Formula; Case; Theory; Remark; Transition-state energy (relative to the separated reactants) [eV]; Activation barrier (from the adsorbed state) [eV]; Shift of the transition-state energy by the inhibitor (inhibited less uninhibited surface, each at its best site) [eV]; Reaction energy (from the separated reactants to the adsorbed products) [eV]; Reaction energy (from the separated reactants to the separated products) [eV]
amorphous SiO2 with 4.1 OH per nm²; "reaction O-H* + Ta(NMe2)5 → O-Ta(NMe2)4* + HNMe2 (Ta(NMe2)5 = pentakis(dimethylamido)tantalum) at a full inhibitor layer of bis(dimethylamino)dimethylsilane (bound by SiMe2(NMe2)2 + H* → SiC4H12N* + C2H7N; 2.1 per nm²), less one molecule per cell,, 1.45 nm² cell"; rev-vdW-DF2//r2SCAN+rVV10; "not checked against measurements; one patch of a glass that a learned potential made; the reference layer relaxed to a lower form; the slab has a lower form"; -0.27; 0.52; 0.83; -0.74; -0.32